First-principles data

- HfSi/Si(111), with interfacial Ga: r2SCAN with HSE06 band edges (remark: this method failed its lab check) electron barrier 0.62 eV, hole barrier 0.50 eV
- ZrBi/4H-SiC(000-1): r2SCAN with HSE06 band edges (remark: this method failed its lab check) electron barrier 1.51 eV, hole barrier 1.62 eV
- Cu(001)/rutile-type SnO₂(100): r2SCAN+rVV10 with HSE06 band edges electron barrier -0.61 eV; vs lab value: Cu on SnO2: Schottky barrier for electrons 0.47 eV (298 K, photoresponse)
- ScPt/H-terminated diamond(001): r2SCAN with HSE06 band edges (remark: this method failed its lab check) electron barrier 4.91 eV, hole barrier 0.39 eV